Calculated properties

DSH run on Na2TeF6 [P-31m], P-31m-type order, 33% pairs of dissimilar atoms finished: imaginary refractive index (589 nm) = 0.000